Q: What does N12 give for a neutral Mg-on-Sc antisite (next to 12 Fe, 1 Mg and 3 Sc) in MgSc3Fe8 in R3m (36-atom cell)?
A: The density of states N(E) averaged over approximately E<sub>F</sub> ± 0.4 eV is 1.095 states/eV per atom, the spin polarisation in the vicinity of the Fermi level is -15.06 %, the cell spin magnetic moment is 36.81 Bohr magnetons and the highest spin magnetic moment among all atomic sites is 1.811 Bohr magnetons.

Task: estimate the HSE06 result for Hf3Ta3Ir10 in P2/m.
Answer: density of states N(E) averaged over approximately E<sub>F</sub> ± 0.4 eV 0.340 states/eV per atom

Task: estimate the PBEsol result for Ge<sub>4</sub>Mo<sub>3</sub>Si<sub>4</sub>Ta in No. 6.
Answer: density of states N(E) averaged over approximately E<sub>F</sub> ± 0.4 eV 0.215 states/eV per atom

Task: estimate the vdW-DF3-opt1 result for Al<sub>4</sub>CuMo<sub>8</sub>Nb<sub>2</sub>Pt in No. 8.
Answer: density of states N(E) averaged over approximately E<sub>F</sub> ± 0.4 eV 0.605 states/eV per atom